Computed values

ScGeSe in #129 was studied in v2-sregTM, where its density of states within about 0.4 eV of the Fermi energy equals 0.375 states/eV per atom.
Within GGA-PBEsol, a neutral Rh-on-Pd antisite defect (Rh_Pd) (site 1 of 3) in Pd₃RhCa₄ in #123 (32-site supercell) is found to have a density of states within about 0.4 eV of the Fermi energy of 0.400 states/eV per atom.
A W-on-Mo substitution (W_Mo) in A15 Mo₃Ge (8.33% W doping) was studied in r²SCAN, where its density of states within about 0.4 eV of the Fermi energy equals 0.471 states/eV per atom.
Within GGA-PBEsol, an Au-on-Al substitution (Au_Al) in AlTa₂C MAX phase in #194 (1 in every 8 substituted) is found to have a density of states within about 0.4 eV of the Fermi energy of 0.355 states/eV per atom.
TiV3O8 in Immm was studied in r²SCAN, where its density of states within about 0.4 eV of the Fermi energy equals 0.440 states/eV per atom, its spin polarization around the Fermi energy equals 99.79 %, its maximum atom-resolved spin moment equals 1.082 Bohr magnetons and its excess enthalpy over a mechanical mixture of P42/mnm VO₂ and P42/mnm TiO₂ equals 21.20 meV/atom.
A neutral O interstitial (Oᵢ) in Cu₃Ni in #123 (32-site supercell) was studied in BEEF-vdW, where its density of states within about 0.4 eV of the Fermi energy equals 0.688 states/eV per atom.
A neutral vacant Cu site (Va_Cu) (site 4 of 4) in Cu₇Pt₃ in #2 (30-site supercell) was studied in GGA-PBEsol, where its density of states within about 0.4 eV of the Fermi energy equals 0.540 states/eV per atom.
Within r²SCAN, Ti2V10CrMo3 in Pmmm is found to have a density of states within about 0.4 eV of the Fermi energy of 1.386 states/eV per atom and an excess enthalpy over a mechanical mixture of I4/mmm TiV₅Mo₂ and I4/mmm TiV₅Cr₂ of 2.580 meV/atom.
A neutral vacant P site (Va_P) (site 2 of 2) in Ga₅N₂P₂Sb in #8 (30-site supercell) was studied in LDA, where its density of states within about 0.4 eV of the Fermi energy equals 0.202 states/eV per atom.
A neutral Si-on-Ge antisite (site 1 of 2) in GeSi3C3Sn in P3m1 (48-atom cell) was studied in HSE, where its density of states within about 0.4 eV of the Fermi energy equals 0.096 states/eV per atom.
Within GGA-PBEsol, MgCo in Fd-3m is found to have a density of states within about 0.4 eV of the Fermi energy of 1.027 states/eV per atom, a spin polarization around the Fermi energy of -39.72 % and a maximum atom-resolved spin moment of 1.445 Bohr magnetons.
A Sb-on-Sn substitution (Sb_Sn) in SnGeSe₃ in #162 (1 in every 6 substituted) was studied in r2SCAN+rVV10 (remark: doubtful: the cells may differ in a second way, such as a distortion that only some of them made, so their differences needn't come from the stated change), where its density of states within about 0.4 eV of the Fermi energy equals 0.288 states/eV per atom.